First-principles data

r2SCANh run on Ti3SnO8 (P2/m) (remark: without LO-TO splitting) finished: highest zone-center phonon frequency = 817 cm-1